DFT results

Mg2Sc3Ag [P4/mmm] by MACE-MPA-0 (machine-learned potential) => bulk modulus B0 55 GPa
zirconium iron silicide (Zr3FeSi3) [C2/m, No. 12], Fe-site Mn, 1 in 6 by GGA-PBEsol => DOS near EF (about ±0.4 eV) 0.554 states/eV per atom
A15 V3Si [Pm-3n, No. 223], Si-site Be, 1 in 8 by GGA-PBEsol => substitution energy E_sub 2.29 eV
Ta2Ru3Rh3 intermetallic [Pm, No. 6] by r²SCAN => DOS near EF (about ±0.4 eV) 0.866 states/eV per atom, E_mix (ref. TaRh3 and TaRu3, both P63/mmc) -6.367 meV atom⁻¹
GdHg intermetallic, slab model of the (110) surface, about 13 Å thick, with Lu for the outermost Gd by GGA-PBEsol => DOS near EF (about ±0.2 eV) 1.068 states/eV per atom, degree of spin polarisation around EF 7.94 %, maximum local spin moment 7.220 Bohr magnetons
SnSi5C6 [R3, No. 146] by GFN1-xTB (tight binding) => G_VRH 119.1 GPa, Hill-averaged Young's modulus 296.2 GPa, elastic modulus C11 366.8 GPa, elastic modulus C12 121.2 GPa
scandium aluminum gallium oxide (Sc6AlGaO2) [Fmmm, No. 69] by r²SCAN => density ρ 3.899 g/cc, average nearest-neighbor distance 2.355 angstrom, a 6.566 angstrom, cell parameter along the b axis 8.470 angstrom, c 12.20 angstrom, average distance between Ga and its 16 nearest neighbours 3.258 angstrom
Sr2Pd intermetallic [I4/mcm, No. 140], (1 0 1)-oriented surface, 10.1 Å film by r2SCAN+SOC => DOS near EF (about ±0.2 eV) 0.599 states/eV per atom
SrPb2Te3 [C2/m] by HISS => volume 35.5 Å³/atom
CoGa2 intermetallic [Cmcm, No. 63] by HSE => DOS near EF (about ±0.4 eV) 0.228 states/eV per atom
D019 SnTi3(10-10) surface [P63/mmc, No. 194], 10.1 Å film by HSEsol (remark: doubtful: it includes the strain energy of another functional's geometry) => surface formation energy 1.90 J/m^2
Ru5Ni [R32], Cu substituting for Ni, 1 in 4 by PET-OMat-S (machine-learned potential) => substitution energy E_sub 0.49 eV
Al2BaSe2Te2 [Cccm, No. 66] by GGA-PBEsol => volume 31.4 Å³/atom
Hf3S3Se2Te, neutral S vacancy in a sheet, 36-atom cell by GGA-PBEsol (remark: doubtful) => total magnetic moment per cell 0.393 Bohr magnetons, maximum local spin moment 0.024 Bohr magnetons
cadmium mercury sulfide (CdHgS2) [P-4m2, No. 115], (1 0 0)-oriented surface, 6.2 Å film by HISS (remark: doubtful: it includes the strain energy of another functional's geometry) => surface formation energy 0.38 J/m^2
ScHfZr6 intermetallic [Amm2, No. 38], neutral Sc vacancy, 32-atom cell by GGA-PBEsol => DOS near EF (about ±0.4 eV) 1.085 states/eV per atom
potassium nickel oxide (K3NiO2) [P42/mnm, No. 136], neutral interstitial O, 24-atom cell by AM05 => total magnetic moment per cell 6 Bohr magnetons, maximum local spin moment 1.330 Bohr magnetons
AlBN2 [P3m1, No. 156], neutral B vacancy, 36-atom cell by LAK => total magnetic moment per cell 3 Bohr magnetons, maximum local spin moment 0.539 Bohr magnetons
yttrium lutetium scandium oxide (YLuSc2O6) [R3, No. 146], neutral interstitial Y, 40-atom cell, from the pure elements by r2SCAN+D3(BJ)-ATM+SOC (remark: doubtful: it includes the strain energy of another functional's geometry) => E_f 4.95 eV
PdAg4Sn intermetallic [C2/m, No. 12], (0 1 0)-oriented surface, 4.3 Å film by HSE12s => computed Eg 0.00 eV
Pd2Au2Al intermetallic [I4/mmm, No. 139], Al-site In, 1 in 5 by SevenNet-0 (machine-learned potential) (remark: doubtful: it relaxed to a cell whose proportions differ from the given one's by over 8%) => substitution energy E_sub 1.38 eV
barium aluminum oxide (Ba3AlO5) [I4/mcm, No. 140], Al-site Pb, 1 in 8 by HSE => DOS near EF (about ±0.4 eV) 0.547 states/eV per atom
La3Au2Ag3 intermetallic [P-62m, No. 189] by optPBE-vdW (remark: doubtful: it includes the strain energy of another functional's geometry) => enthalpy of formation -0.56 eV per atom
lapieite (NiCuSbS3) by r2SCAN+rVV10 => enthalpy of formation -0.46 eV per atom